Simulation summary

RPBE gives the Sc6SiS5 (10-1) surface [C2/m] (remark: on (10−1), N next to Sc, H to Sc and Si) a DFT-RPBE NH3 dissociation barrier starting from the gas-phase molecule of 0.53 eV, a ΔE‡(NH3* dissociation, RPBE) of 1.11 eV, a RPBE transition-state energy for NH3 dissociation of 0.532 eV and a RPBE dissociative adsorption energy of NH3 (adjacent fragments) of 0.02 eV. RPBE predicts that the La2ZnSnBi3 (112) surface [P-4m2] (remark: on (112), N next to La, H to La and Zn) has a DFT-RPBE NH3 dissociation barrier starting from the gas-phase molecule of 0.44 eV, a ΔE‡(NH3* dissociation, RPBE) of 1.16 eV, a RPBE transition-state energy for NH3 dissociation of 0.436 eV and a RPBE dissociative adsorption energy of NH3 (adjacent fragments) of -0.42 eV. RPBE predicts that the Gd3Hg5 (111) surface [Cmcm] (remark: on (111), N next to Gd, H to Gd and Hg) has a DFT-RPBE NH3 dissociation barrier starting from the gas-phase molecule of 0.32 eV, a ΔE‡(NH3* dissociation, RPBE) of 1.08 eV and a RPBE transition-state energy for NH3 dissociation of 0.32 eV. RPBE predicts that the YCoSn (101) surface [Pnma] (remark: on (101), with the saddle 0.05 eV below the gas) has a DFT-RPBE NH3 dissociation barrier starting from the gas-phase molecule of 0.00 eV. RPBE predicts that the (110) surface of Co2TiGe [Fm-3m] (remark: on (110), N next to Ti, H to Co and Ti) has a DFT-RPBE NH3 dissociation barrier starting from the gas-phase molecule of 0.03 eV, a ΔE‡(NH3* dissociation, RPBE) of 0.88 eV and a RPBE transition-state energy for NH3 dissociation of 0.03 eV. RPBE predicts that the CrNb3S6 (0001) surface [P6_322] (remark: on (0001), N next to Cr, H to S) has a DFT-RPBE NH3 dissociation barrier starting from the gas-phase molecule of 0.24 eV, a ΔE‡(NH3* dissociation, RPBE) of 1.33 eV, a RPBE transition-state energy for NH3 dissociation of 0.239 eV and a RPBE dissociative adsorption energy of NH3 (adjacent fragments) of -0.07 eV. RPBE predicts that the LiCuMnO4 (110) surface [Imma] (remark: on (110), N next to Mn, H to Mn and O) has a DFT-RPBE NH3 dissociation barrier starting from the gas-phase molecule of 0.08 eV, a ΔE‡(NH3* dissociation, RPBE) of 0.70 eV and a RPBE transition-state energy for NH3 dissociation of 0.079 eV. RPBE gives the Sc5O2 (510) surface [C2/c] (remark: on (510), with the saddle 0.09 eV below the gas) a DFT-RPBE NH3 dissociation barrier starting from the gas-phase molecule of 0.00 eV. RPBE predicts that the (10-10) surface of Y2InSe [P63/mmc] (remark: on (10−10), next to Y) has a DFT-RPBE NH3 dissociation barrier starting from the gas-phase molecule of 0.16 eV, a ΔE‡(NH3* dissociation, RPBE) of 0.90 eV and a RPBE transition-state energy for NH3 dissociation of 0.165 eV. RPBE predicts that the V5Ga2C3 (01-12) surface [R-3m] (remark: on (01−12), next to V) has a DFT-RPBE NH3 dissociation barrier starting from the gas-phase molecule of 0.54 eV, a ΔE‡(NH3* dissociation, RPBE) of 1.20 eV and a RPBE transition-state energy for NH3 dissociation of 0.538 eV. RPBE predicts that the TiNb4C4 (31-2) surface [C2/m] (remark: on (31−2), next to Nb) has a DFT-RPBE NH3 dissociation barrier starting from the gas-phase molecule of 0.45 eV, a ΔE‡(NH3* dissociation, RPBE) of 1.04 eV, a RPBE transition-state energy for NH3 dissociation of 0.451 eV and a RPBE dissociative adsorption energy of NH3 (adjacent fragments) of -1.05 eV. RPBE predicts that the L12 Mn3Sb (111) surface (remark: on (111), next to Mn) has a DFT-RPBE NH3 dissociation barrier starting from the gas-phase molecule of 0.90 eV, a ΔE‡(NH3* dissociation, RPBE) of 1.06 eV, a RPBE transition-state energy for NH3 dissociation of 0.9 eV and a RPBE dissociative adsorption energy of NH3 (adjacent fragments) of -0.50 eV. RPBE gives the SrCuSn3 (131) surface [Cmmm] (remark: on (131), N next to Sr, H to Sn and Sr) a DFT-RPBE NH3 dissociation barrier starting from the gas-phase molecule of 1.02 eV, a ΔE‡(NH3* dissociation, RPBE) of 1.59 eV, a RPBE transition-state energy for NH3 dissociation of 1.020 eV and a RPBE dissociative adsorption energy of NH3 (adjacent fragments) of 0.43 eV. RPBE predicts that the MgZrGa2 (111) surface [P4/mmm] (remark: on (111), N next to Mg and Zr, H to Ga and Zr) has a DFT-RPBE NH3 dissociation barrier starting from the gas-phase molecule of 0.50 eV, a ΔE‡(NH3* dissociation, RPBE) of 1.11 eV and a RPBE transition-state energy for NH3 dissociation of 0.5 eV. RPBE predicts that the HfNbC2 (10-14) surface [R-3m] (remark: on (10−14), N next to Hf, H to C and Hf) has a DFT-RPBE NH3 dissociation barrier starting from the gas-phase molecule of 0.42 eV, a ΔE‡(NH3* dissociation, RPBE) of 0.98 eV and a RPBE transition-state energy for NH3 dissociation of 0.415 eV. RPBE gives the MoSb2Se (001) surface [P2_1/c] (remark: on the Sb side of (001), next to Sb) a DFT-RPBE NH3 dissociation barrier starting from the gas-phase molecule of 1.08 eV, a RPBE transition-state energy for NH3 dissociation of 1.079 eV and a RPBE dissociative adsorption energy of NH3 (adjacent fragments) of 0.42 eV.